Simulation summary

Within r2SCAN, Ni2SnZr2 in #65 is found to have a permittivity at 633 nm (ε1) of 8.5 and a permittivity at 633 nm (ε2) of 20. Within r2SCAN, Pd4Zn3Si in I4/mmm is found to have a permittivity at 633 nm (ε1) of -7.9 and a permittivity at 633 nm (ε2) of 5.4. CaSnSr in #194 was studied in r2SCAN, where its permittivity at 633 nm (ε1) equals 14 and its permittivity at 633 nm (ε2) equals 22. Ag10Ga2Sr in #69 was studied in r2SCAN, where its permittivity at 633 nm (ε1) equals -19 and its permittivity at 633 nm (ε2) equals 11. Within r2SCAN, Rh4Sn3Sr2 in #64 is found to have a permittivity at 633 nm (ε1) of -4.8 and a permittivity at 633 nm (ε2) of 17. Sr3Zn2Al4 in P-6m2 was studied in r2SCAN, where its permittivity at 633 nm (ε1) equals -4.5 and its permittivity at 633 nm (ε2) equals 18. HfPdZr in #129 was studied in r2SCAN, where its permittivity at 633 nm (ε1) equals -5.3 and its permittivity at 633 nm (ε2) equals 30. CeLaSi in #139 was studied in r2SCAN, where its permittivity at 633 nm (ε1) equals 0.04 and its permittivity at 633 nm (ε2) equals 19. Within r2SCAN, LiS5Y4 in #87 is found to have a permittivity at 633 nm (ε1) of -3.4 and a permittivity at 633 nm (ε2) of 1.8. GaIn2MgSn2 in #72 was studied in r2SCAN, where its permittivity at 633 nm (ε1) equals -26 and its permittivity at 633 nm (ε2) equals 32. Al4Au3GaY2 in #115 was studied in r2SCAN, where its permittivity at 633 nm (ε1) equals -0.80 and its permittivity at 633 nm (ε2) equals 16. CuLu3Ru2 in #123 was studied in r2SCAN, where its permittivity at 633 nm (ε1) equals -0.18 and its permittivity at 633 nm (ε2) equals 13.